When the aqueous half-reaction [RuO(H2O)5]²⁺ + e⁻ ⇌ [Ru(OH)2(H2O)4]⁺ is calculated with r2SCAN-D4/SMD//B3LYP-D4 with 12 explicit outer waters (remark: the method's mean absolute error on like measurements is 0.30 V), the standard reduction potential vs. SHE is 0.62 V.

When the aqueous half-reaction [Cu(C2F3O2)(H2O)5]⁺ + e⁻ ⇌ [Cu(C2F3O2)(H2O)3] + 2 H2O (ligand, in any protonation state: trifluoroacetate) is calculated with LC-ωPBE-D3(BJ)/SMD//B3LYP-D4 with no outer waters and a literature proton hydration energy (remark: the same calculation in ωB97M-V/SMD missed its lab check; the method's mean absolute error on like measurements is 0.44 V), the standard reduction potential vs. SHE is 0.58 V.